DFT results

When SnTlLiSe₂ in C2/m is calculated with r2SCAN+rVV10, the ΔE(VB1–VB2) is 0.41 eV.